Calculated properties

cubic K2ZrTaN6 in Fm-3m by PBEsol → volume 14.8 A^3/atom
ZnAlSbSe in R3m by r2SCAN+SOC → volume 26.2 A^3/atom